DFT results

Compound & Space group & Method & Directionally averaged hole effective mass (harmonic mean) [m₀] \\
\hline
Na$_2$TeO$_3$ (sodium tellurite) & P321 & DFT-PBEsol & 4.017 \\